V$_{2}$Ta$_{3}$ [No. 166]
functional: DFT-HSE06
second-order elastic constant C$_{33}$: 295.0 GPa
second-order elastic constant C$_{44}$: 61.13 GPa
ν (Hill average): 0.375
longitudinal sound speed in the polycrystalline material: 4.537 km s⁻¹
isotropic aggregate V$_{S}$: 2.028 km s⁻¹
Debye temperature from elastic constants: 269.1 K

Rh$_{2}$Co$_{3}$Ni [No. 12], +2% uniaxial strain along [001]
functional: DFT-HSE06
V/N: 12.9 Å^3/atom

NbMoSe$_{2}$Te$_{2}$ [No. 156]
functional: BEEF-vdW
magnetic moment per atom: 0.00 μB per atom

Ta$_{3}$WCo$_{2}$ [No. 42], +1.5% biaxial strain in the (001) plane
functional: EAM (force field)
remark: without LO-TO splitting
ω$_{max}$(Γ): 300 cm-1

dihafnium nitride (Hf$_{2}$N) [No. 141], on the lattice of Ti2N
functional: HSE12s
density of electronic states g(E) within roughly 0.2 eV on either side of the Fermi level: 0.295 states/eV per atom

CaMgAgY [No. 216], +2.4% uniaxial strain along [110]
functional: DFT-HSE06
V/N: 27.1 Å^3/atom

RbBaAs [No. 216]
functional: DFT-PBEsol
softest optical mode frequency at q = 0 (negative if unstable): 83.29 cm-1
refractive index difference n$_{e}$ − n$_{o}$: 0.000

HfTiOS [R3m]
functional: DFT-PBEsol
Debye temperature from elastic constants: 468.4 K